Simulation summary

Q: What does DFT-r2SCAN give for the point defect Br_i in trinickel silicide (Pm-3m) (most stable site, Br takes a site of Si and pushes that atom out, Br next to 10 Ni, one Si atom moved from its own site to a site of Ni, host Ni displaced off the lattice sites)?
A: The shortest Br-Ni interatomic distance is 2.21 angstrom, the Br–vacancy distance (vacancy on the nearest ideal Si site) is 0.40 angstrom and the shortest Br–V_Ni distance is 2.7 angstrom.

Q: What does RPBE give for Br at a vacancy trap site in nickel (Fm-3m) (FM state, Br 12-fold coordinated to Ni)?
A: The shortest Br-Ni interatomic distance is 2.59 angstrom and the Br–vacancy distance (vacancy on the nearest ideal Ni site) is 0.00 angstrom.